Compound; Symmetry; System; Theory; Remark; Result
Li4InGe; #187; -; DFT-PBEsol; -; electronic density of states near the Fermi level (within about 0.2 eV) 0.327 states/eV per atom
D022 NbPd3; #139; (100) in-plane biaxial strain of -2.4%; DFT-r2SCAN; -; "electronic density of states near the Fermi level (within about 0.2 eV) 0.449 states/eV per atom; average vF 4.741 10⁵ m/s; ΔE vs. the undeformed cell 15.29 meV atom⁻¹; mean in-plane stress σ∥ (positive = tensile) -6.926 GPa"
simple cubic Sb; -; at 1.5 GPa; WC; -; "electronic density of states near the Fermi level (within about 0.2 eV) 0.490 states/eV per atom; average vF 15.91 10⁵ m/s"
Cr2AlNbS6; #146; -; DFT-PBEsol; -; "electronic density of states near the Fermi level (within about 0.2 eV) 0.321 states/eV per atom; spin polarization near the Fermi level -58.64 %; maximum local spin moment 2.414 Bohr magnetons"
CsCl-type MnV; -; -; DFT-PBEsol; -; "electronic density of states near the Fermi level (within about 0.2 eV) 0.368 states/eV per atom; average vF 5.078 10⁵ m/s; Hill shear modulus 130.2 GPa; E_Hill 335.5 GPa; elastic modulus C11 525.3 GPa; elastic modulus C12 132.9 GPa"
AuMnC2O6; #148; -; DFT (LDA); -; "electronic density of states near the Fermi level (within about 0.2 eV) 0.401 states/eV per atom; spin polarization near the Fermi level 99.99 %; maximum local spin moment 3.648 Bohr magnetons"
Na2H2NI; #6; -; DFT-PBE; -; electronic density of states near the Fermi level (within about 0.2 eV) 0.121 states/eV per atom
VAs2; #180; at the lattice parameters of VSi2; optB86b-vdW; -; electronic density of states near the Fermi level (within about 0.2 eV) 0.612 states/eV per atom
Li2AgAl; Fm-3m; -; DFT-PBE; -; "electronic density of states near the Fermi level (within about 0.2 eV) 0.288 states/eV per atom; average vF 10.71 10⁵ m/s"
TaNbC; #10; +1% equibiaxial strain in (001), other strain components zero; DFT-PBEsol; -; "electronic density of states near the Fermi level (within about 0.2 eV) 0.308 states/eV per atom; ΔE vs. the undeformed cell 4.576 meV atom⁻¹; mean in-plane stress σ∥ (positive = tensile) 5.824 GPa"
VMoCl6; P-31m; -; optB88-vdW; -; "electronic density of states near the Fermi level (within about 0.2 eV) 0.606 states/eV per atom; spin polarization near the Fermi level 78.50 %; maximum local spin moment 1.625 Bohr magnetons"
FePtPdNi; #47; -; LAK; -; "electronic density of states near the Fermi level (within about 0.2 eV) 0.532 states/eV per atom; average vF 4.111 10⁵ m/s; spin polarization near the Fermi level -59.94 %; maximum local spin moment 3.471 Bohr magnetons"
Hf4AuCu; C2/m; -1% biaxial strain in the (001) plane; DFT-PBE; -; "electronic density of states near the Fermi level (within about 0.2 eV) 0.495 states/eV per atom; ΔE vs. the undeformed cell 2.563 meV atom⁻¹; mean in-plane stress σ∥ (positive = tensile) -1.969 GPa"
MnP-type NiSi; #62; (001) in-plane biaxial strain of +1.6%; DFT-PBEsol; -; "electronic density of states near the Fermi level (within about 0.2 eV) 0.240 states/eV per atom; ΔE vs. the undeformed cell 5.386 meV atom⁻¹; mean in-plane stress σ∥ (positive = tensile) 4.619 GPa"
Ti2W3CN4; #156; -1.5% equibiaxial strain in (0001), other strain components zero; revPBE; -; electronic density of states near the Fermi level (within about 0.2 eV) 0.375 states/eV per atom
α-NiS; P63/mmc; -; DFT (LDA); -; "electronic density of states near the Fermi level (within about 0.2 eV) 0.645 states/eV per atom; average vF 3.605 10⁵ m/s"
NbW2S6; -; nanosheet, uniaxial strain εxx = +2.4%, x ∥ shortest lattice vector; DFT-PBE; -; "electronic density of states near the Fermi level (within about 0.2 eV) 0.309 states/eV per atom; ΔE vs. the undeformed cell 6.455 meV atom⁻¹; in-plane uniaxial stress (+ tensile, − compressive) 2.776 N/m"
ZrMoPtSe6; #146; -; PW91; -; "electronic density of states near the Fermi level (within about 0.2 eV) 0.429 states/eV per atom; spin polarization near the Fermi level 85.38 %; maximum local spin moment 1.478 Bohr magnetons"
CaGa5; P-6m2; -; DFT (LDA); -; electronic density of states near the Fermi level (within about 0.2 eV) 0.553 states/eV per atom
C40 NbSi2; P6422; -; r2SCAN+rVV10; -; electronic density of states near the Fermi level (within about 0.2 eV) 0.364 states/eV per atom
HfAgGa2; #123; (001) in-plane biaxial strain of +1.5%; revTPSS; -; "electronic density of states near the Fermi level (within about 0.2 eV) 0.329 states/eV per atom; average vF 7.038 10⁵ m/s"
ordered Sn0.5Ge0.5; #119; -; DFT (LDA); -; "electronic density of states near the Fermi level (within about 0.2 eV) 0.433 states/eV per atom; average vF 12.45 10⁵ m/s"
Hf3Ti3N4; R32; at 8 GPa; DFT-PBEsol; -; electronic density of states near the Fermi level (within about 0.2 eV) 0.391 states/eV per atom
PdIr; R-3m; +1.2% biaxial strain in the (0001) plane; DFT-PBEsol; doubtful: the average over energy may be far from the value at the Fermi level itself, and can even change the other way; electronic density of states near the Fermi level (within about 0.2 eV) 1.221 states/eV per atom